Computed values

formula  system  functional  remark  result
SiBr3CH3* dissociation to SiBr3* + CH3* on TaSi2(10-12)-Si  -  harmonic transition-state theory on RPBE//rev-vdW-DF2  only an estimate, as no saddle converged; further bonds break past the saddle; the reactant is unbound in this method, so this means little  200 °C forward rate constant, log10(k/s⁻¹) -8.6; 300 °C forward rate constant, log10(k/s⁻¹) -4.8; 400 °C forward rate constant, log10(k/s⁻¹) -2.1
the reaction Ir(CH3CH(CH2)CH3)F5* → Ir(CH3C(CH2)CH3)F5* + H* on Al/Ir-terminated IrAl(110)  -  harmonic transition-state theory on r²SCAN+rVV10//rev-vdW-DF2  the same calculation in rev-vdW-DF2 missed its lab check on barriers; a bond is so stretched that an adsorbate may be little more than its pieces  200 °C forward rate constant, log10(k/s⁻¹) 6.8; 300 °C forward rate constant, log10(k/s⁻¹) 7.9; 400 °C forward rate constant, log10(k/s⁻¹) 8.7
acac ligand loss from Al(acac)* to give Al* + acac* on Mo(321)  acac: acetylacetonate  harmonic transition-state theory on optB88-vdW//rev-vdW-DF2  the same calculation in rev-vdW-DF2 missed its lab check on barriers; the saddle has no imaginary mode on a rigid slab; DFT didn't follow the whole path  200 °C forward rate constant, log10(k/s⁻¹) 2.6; 300 °C forward rate constant, log10(k/s⁻¹) 4.3; 400 °C forward rate constant, log10(k/s⁻¹) 5.5; log10 of the reverse rate constant in s⁻¹ at 300 °C, per site at unit coverages 4.2
cleavage of fluorine from surface-bound SiF2CH3, with SiFCH3 and F both staying adsorbed, on NbSi2(10-12) terminated by silicon  -  harmonic transition-state theory on optB88-vdW//rev-vdW-DF2  the same calculation in rev-vdW-DF2 missed its lab check on barriers  200 °C forward rate constant, log10(k/s⁻¹) 8.1; 300 °C forward rate constant, log10(k/s⁻¹) 8.9; 400 °C forward rate constant, log10(k/s⁻¹) 9.4; log10 of the reverse rate constant in s⁻¹ at 300 °C, per site at unit coverages 11.4
reaction Al(acac)I* → Al(acac)* + I* on Al-terminated θ-CuAl2(001)  acac: acetylacetonate  harmonic transition-state theory on RPBE//rev-vdW-DF2  the surface itself rearranges  200 °C forward rate constant, log10(k/s⁻¹) 5.3; 300 °C forward rate constant, log10(k/s⁻¹) 6.8; 400 °C forward rate constant, log10(k/s⁻¹) 7.9; log10 of the reverse rate constant in s⁻¹ at 300 °C, per site at unit coverages 13.1
reaction Ni(Cp)* → Ni* + (Cp)* on Al/Ni-terminated NiAl(110)  -  harmonic transition-state theory on r²SCAN+rVV10//rev-vdW-DF2  the same calculation in rev-vdW-DF2 missed its lab check on barriers  200 °C forward rate constant, log10(k/s⁻¹) -7.4; 300 °C forward rate constant, log10(k/s⁻¹) -3.9; 400 °C forward rate constant, log10(k/s⁻¹) -1.4; log10 of the reverse rate constant in s⁻¹ at 300 °C, per site at unit coverages 9.2
the reaction CH3CH* → CH2CH* + H* on Ru(0001)  -  harmonic transition-state theory on optB88-vdW//rev-vdW-DF2  the same calculation in rev-vdW-DF2 missed its lab check on barriers  200 °C forward rate constant, log10(k/s⁻¹) 9.3; 300 °C forward rate constant, log10(k/s⁻¹) 9.9; 400 °C forward rate constant, log10(k/s⁻¹) 10.3; log10 of the reverse rate constant in s⁻¹ at 300 °C, per site at unit coverages 7.5
NH2(ads) → NH(ads) + H(ads) on NiSi(111) with mixed Ni/Si termination  -  harmonic transition-state theory on optB88-vdW//rev-vdW-DF2  the same calculation in rev-vdW-DF2 missed its lab check on barriers  200 °C forward rate constant, log10(k/s⁻¹) 3.3; 300 °C forward rate constant, log10(k/s⁻¹) 4.7; 400 °C forward rate constant, log10(k/s⁻¹) 5.7; log10 of the reverse rate constant in s⁻¹ at 300 °C, per site at unit coverages 3.2
Hf(NH2)Cl2(ads) → Hf(NH2)Cl(ads) + Cl(ads) on HfN(100) with mixed Hf/N termination  -  harmonic transition-state theory on RPBE//rev-vdW-DF2  -  200 °C forward rate constant, log10(k/s⁻¹) 9.4; 300 °C forward rate constant, log10(k/s⁻¹) 9.9; 400 °C forward rate constant, log10(k/s⁻¹) 10.3
reaction AlH3(N(CH3)3)* → AlH2(N(CH3)3)* + H* on Ir(111) precovered with 11.6 F per nm²  A = 1.03 nm²  harmonic transition-state theory on r²SCAN+rVV10//rev-vdW-DF2  the same calculation in rev-vdW-DF2 missed its lab check on clean surfaces' barriers; it may split as it lands; the saddle has no imaginary mode on a rigid slab; may be too fast, as any rise to the separated fragments isn't counted  200 °C forward rate constant, log10(k/s⁻¹) 10.6; 300 °C forward rate constant, log10(k/s⁻¹) 10.9; 400 °C forward rate constant, log10(k/s⁻¹) 11.1
elementary step Ti(NH)I* + H* → Ti(NH)* + HI* on N/Ti-terminated TiN(100)  -  harmonic transition-state theory on RPBE//rev-vdW-DF2  no saddle, and the path may rise further  log10 of the forward rate constant in site⁻¹ s⁻¹ at 200 °C and unit coverages -13.3; log10 of the forward rate constant in site⁻¹ s⁻¹ at 300 °C and unit coverages -8.4; log10 of the forward rate constant in site⁻¹ s⁻¹ at 400 °C and unit coverages -5.2; log10 of the reverse rate constant in s⁻¹ at 300 °C, per site at unit coverages 13.1
the reaction SiH2I2* → SiHI2* + H* on Si-terminated TiSi(210) (axes b < c < a)  -  harmonic transition-state theory on rev-vdW-DF2  this method missed its lab check on barriers; it probably has a faster way to split  200 °C forward rate constant, log10(k/s⁻¹) 10.7; 300 °C forward rate constant, log10(k/s⁻¹) 11.1; 400 °C forward rate constant, log10(k/s⁻¹) 11.4; reactive sticking coefficient at 300 °C (log10) 0.0
SiH3CH2CHCH2* dissociation to CH2CHCH2* + SiH3* on NiSi2(111)-Si  -  harmonic transition-state theory on r²SCAN+rVV10//rev-vdW-DF2  the same calculation in rev-vdW-DF2 missed its lab check on barriers  200 °C forward rate constant, log10(k/s⁻¹) 1.1; 300 °C forward rate constant, log10(k/s⁻¹) 3.2; 400 °C forward rate constant, log10(k/s⁻¹) 4.7; log10 of the reverse rate constant in s⁻¹ at 300 °C, per site at unit coverages -1.3; reactive sticking coefficient at 300 °C (log10) -4.8
*CH3CH(CH3)N + *O → *CH3C(CH3)N + *OH on Ni(111)  -  harmonic transition-state theory on optB88-vdW//rev-vdW-DF2  the same calculation in rev-vdW-DF2 missed its lab check on barriers  log10 of the forward rate constant in site⁻¹ s⁻¹ at 200 °C and unit coverages 1.2; log10 of the forward rate constant in site⁻¹ s⁻¹ at 300 °C and unit coverages 3.3; log10 of the forward rate constant in site⁻¹ s⁻¹ at 400 °C and unit coverages 4.8; log10 of the reverse rate constant in s⁻¹ at 300 °C, per site at unit coverages 3.6
the reaction CH3C(CH)O* + O* → CH3C(C)O* + OH* on Cu(111)  -  harmonic transition-state theory on optB88-vdW//rev-vdW-DF2  the same calculation in rev-vdW-DF2 missed its lab check on barriers  log10 of the forward rate constant in site⁻¹ s⁻¹ at 200 °C and unit coverages 0.8; log10 of the forward rate constant in site⁻¹ s⁻¹ at 300 °C and unit coverages 3.0; log10 of the forward rate constant in site⁻¹ s⁻¹ at 400 °C and unit coverages 4.5; log10 of the reverse rate constant in s⁻¹ at 300 °C, per site at unit coverages 4.9
Si2* → 2 Si* on the Al-terminated (100) surface of RuAl  -  harmonic transition-state theory on r²SCAN+rVV10//rev-vdW-DF2  the same calculation in rev-vdW-DF2 missed its lab check on barriers  200 °C forward rate constant, log10(k/s⁻¹) 1.2; 300 °C forward rate constant, log10(k/s⁻¹) 3.1; 400 °C forward rate constant, log10(k/s⁻¹) 4.5; log10 of the reverse rate constant in s⁻¹ at 300 °C, per site at unit coverages 5.9
the reaction Rh(CH3C(O)CHC(CH2)O)(CO)2* → Rh(CO)2* + CH3C(O)CHC(CH2)O* on Rh(211)  -  harmonic transition-state theory on RPBE//rev-vdW-DF2  an earlier saddle may be higher  200 °C forward rate constant, log10(k/s⁻¹) 5.4; 300 °C forward rate constant, log10(k/s⁻¹) 6.6; 400 °C forward rate constant, log10(k/s⁻¹) 7.4; log10 of the reverse rate constant in s⁻¹ at 300 °C, per site at unit coverages 3.8
reaction AlH2(N(CH3)3)* → AlH(N(CH3)3)* + H* on Al-terminated γ-TiAl(110)  -  harmonic transition-state theory on r²SCAN+rVV10//rev-vdW-DF2  the same calculation in rev-vdW-DF2 missed its lab check on barriers; the slab's lower magnetic state isn't used  200 °C forward rate constant, log10(k/s⁻¹) 11.2; 300 °C forward rate constant, log10(k/s⁻¹) 11.5; 400 °C forward rate constant, log10(k/s⁻¹) 11.7; log10 of the reverse rate constant in s⁻¹ at 300 °C, per site at unit coverages 8.9
elementary step SiClI* → SiCl* + I* on the Si-terminated (011) surface of IrSi (axes b < a < c)  -  harmonic transition-state theory on r²SCAN+rVV10//rev-vdW-DF2  the same calculation in rev-vdW-DF2 missed its lab check on barriers; no saddle, as the path falls straight to the products  200 °C forward rate constant, log10(k/s⁻¹) 9.4; 300 °C forward rate constant, log10(k/s⁻¹) 10.0; 400 °C forward rate constant, log10(k/s⁻¹) 10.4; log10 of the reverse rate constant in s⁻¹ at 300 °C, per site at unit coverages 10.4
the reaction Co(Me-amd)* + H* → Co* + HMe-amd* on Co/Si-terminated CoSi(100)  HMe-amd: N,N'-dimethylacetamidine, Me-amd: N,N'-dimethylacetamidinate  harmonic transition-state theory on rev-vdW-DF2  this method missed its lab check on barriers; the saddle is only one stage's, and another may be higher; DFT didn't follow the whole path  log10 of the forward rate constant in site⁻¹ s⁻¹ at 200 °C and unit coverages -3.2; log10 of the forward rate constant in site⁻¹ s⁻¹ at 300 °C and unit coverages -0.3; log10 of the forward rate constant in site⁻¹ s⁻¹ at 400 °C and unit coverages 1.8; log10 of the reverse rate constant in s⁻¹ at 300 °C, per site at unit coverages 8.0
the reaction ScCl3* + AlH2* → AlH2Cl* + ScCl2* on Al/Sc-terminated Al3Sc(111)  -  harmonic transition-state theory on optB88-vdW//rev-vdW-DF2  the same calculation in rev-vdW-DF2 missed its lab check on barriers; the saddle is only one stage's, and another may be higher; DFT didn't follow the whole path  log10 of the forward rate constant in site⁻¹ s⁻¹ at 200 °C and unit coverages 2.3; log10 of the forward rate constant in site⁻¹ s⁻¹ at 300 °C and unit coverages 4.3; log10 of the forward rate constant in site⁻¹ s⁻¹ at 400 °C and unit coverages 5.6; log10 of the reverse rate constant in s⁻¹ at 300 °C, per site at unit coverages 13.1
loss of one I atom from adsorbed SiI2CH3 to the surface, forming SiICH3* and I*, on Si-terminated TiSi2 (C54) (111)  -  harmonic transition-state theory on r²SCAN+rVV10//rev-vdW-DF2  the same calculation in rev-vdW-DF2 missed its lab check on barriers  200 °C forward rate constant, log10(k/s⁻¹) 12.0; 300 °C forward rate constant, log10(k/s⁻¹) 12.2; 400 °C forward rate constant, log10(k/s⁻¹) 12.3; log10 of the reverse rate constant in s⁻¹ at 300 °C, per site at unit coverages 9.9
elementary step SiI4* + * → SiI3* + I* on tetragonal MoSi2(112) with Si termination  -  harmonic transition-state theory on optB88-vdW//rev-vdW-DF2  the same calculation in rev-vdW-DF2 missed its lab check on barriers; an adsorbate has partly split; the saddle is mainly another motion than the bond's breaking  200 °C forward rate constant, log10(k/s⁻¹) 5.8; 300 °C forward rate constant, log10(k/s⁻¹) 7.0; 400 °C forward rate constant, log10(k/s⁻¹) 7.8
the reaction CH3C(CH)CH2* → CH3C(CH)CH* + H* on N-terminated ε-TaN(10-11)  -  harmonic transition-state theory on rev-vdW-DF2  this method missed its lab check on barriers  200 °C forward rate constant, log10(k/s⁻¹) 7.8; 300 °C forward rate constant, log10(k/s⁻¹) 8.8; 400 °C forward rate constant, log10(k/s⁻¹) 9.5; log10 of the reverse rate constant in s⁻¹ at 300 °C, per site at unit coverages 2.5
the reaction Al(N(CH3)2)2* + TiCl4* → Al(N(CH3)2)2Cl* + TiCl3* on Al-terminated Al3Ti(110)  -  harmonic transition-state theory on optB88-vdW//rev-vdW-DF2  the same calculation in rev-vdW-DF2 missed its lab check on barriers  log10 of the forward rate constant in site⁻¹ s⁻¹ at 200 °C and unit coverages 5.5; log10 of the forward rate constant in site⁻¹ s⁻¹ at 300 °C and unit coverages 6.7; log10 of the forward rate constant in site⁻¹ s⁻¹ at 400 °C and unit coverages 7.6; log10 of the reverse rate constant in s⁻¹ at 300 °C, per site at unit coverages 7.1
CH3O* → CH3* + O* step on the Ni-terminated δ-Ni2Si(100) slab (axes b < a < c)  -  harmonic transition-state theory on r²SCAN+rVV10//rev-vdW-DF2  the same calculation in rev-vdW-DF2 missed its lab check on barriers  200 °C forward rate constant, log10(k/s⁻¹) -1.2; 300 °C forward rate constant, log10(k/s⁻¹) 1.3; 400 °C forward rate constant, log10(k/s⁻¹) 3.0; log10 of the reverse rate constant in s⁻¹ at 300 °C, per site at unit coverages -3.1
the reaction cyclo[C(CHCH3)CHCHCHCH]* → cyclo[C(CCH3)CHCHCHCH]* + H* on Si-terminated CoSi2(111)  -  harmonic transition-state theory on r²SCAN+rVV10//rev-vdW-DF2  the same calculation in rev-vdW-DF2 missed its lab check on barriers  200 °C forward rate constant, log10(k/s⁻¹) 5.0; 300 °C forward rate constant, log10(k/s⁻¹) 6.4; 400 °C forward rate constant, log10(k/s⁻¹) 7.4; log10 of the reverse rate constant in s⁻¹ at 300 °C, per site at unit coverages 8.0; reactive sticking coefficient at 300 °C (log10) 0.0
Al(N(CH3)2)2(Me-amd)* → Al(N(CH3)2)(Me-amd)* + N(CH3)2* on the Al/Co-terminated CoAl(110) surface  Me-amd: N,N'-dimethylacetamidinate  harmonic transition-state theory on r²SCAN+rVV10//rev-vdW-DF2  the same calculation in rev-vdW-DF2 missed its lab check on barriers; the program warned about an electronic state; a lower path, on which other bonds change too, may exist; the slab's lower magnetic state isn't used  200 °C forward rate constant, log10(k/s⁻¹) 7.5; 300 °C forward rate constant, log10(k/s⁻¹) 8.3; 400 °C forward rate constant, log10(k/s⁻¹) 8.9; log10 of the reverse rate constant in s⁻¹ at 300 °C, per site at unit coverages 0.3; reactive sticking coefficient at 300 °C (log10) 0.0
surface reaction MoO(OH)Cl2(ads) + H(ads) → MoOCl2(ads) + H2O(ads) on Mo/N-terminated β-Mo2N(001)  -  harmonic transition-state theory on rev-vdW-DF2  this method missed its lab check on barriers  log10 of the forward rate constant in site⁻¹ s⁻¹ at 200 °C and unit coverages -7.2; log10 of the forward rate constant in site⁻¹ s⁻¹ at 300 °C and unit coverages -3.4; log10 of the forward rate constant in site⁻¹ s⁻¹ at 400 °C and unit coverages -0.8; log10 of the reverse rate constant in s⁻¹ at 300 °C, per site at unit coverages 9.6
the reaction SiH2F* → SiHF* + H* on Si-terminated MnP-type RhSi(011) (axes b < a < c)  -  harmonic transition-state theory on r²SCAN+rVV10//rev-vdW-DF2  the same calculation in rev-vdW-DF2 missed its lab check on barriers; the saddle is mainly another motion than the bond's breaking  200 °C forward rate constant, log10(k/s⁻¹) 11.6; 300 °C forward rate constant, log10(k/s⁻¹) 11.8; 400 °C forward rate constant, log10(k/s⁻¹) 12.0; log10 of the reverse rate constant in s⁻¹ at 300 °C, per site at unit coverages 10.0
cyclo[CH2CH2CH2CHCH]* → cyclo[CH2CH2CHCHCH]* + H* on Co(0001)  -  harmonic transition-state theory on rev-vdW-DF2  this method missed its lab check on barriers  200 °C forward rate constant, log10(k/s⁻¹) 9.8; 300 °C forward rate constant, log10(k/s⁻¹) 10.4; 400 °C forward rate constant, log10(k/s⁻¹) 10.8; log10 of the reverse rate constant in s⁻¹ at 300 °C, per site at unit coverages 8.6; reactive sticking coefficient at 300 °C (log10) 0.0
RuSi(110) (CsCl type, Ru/Si-terminated): cyclo[CH(SiH)CHCHCHCH]* → cyclo[CH(Si)CHCHCHCH]* + H*  -  harmonic transition-state theory on rev-vdW-DF2  this method missed its lab check on barriers  200 °C forward rate constant, log10(k/s⁻¹) 6.9; 300 °C forward rate constant, log10(k/s⁻¹) 8.1; 400 °C forward rate constant, log10(k/s⁻¹) 8.9; log10 of the reverse rate constant in s⁻¹ at 300 °C, per site at unit coverages 10.6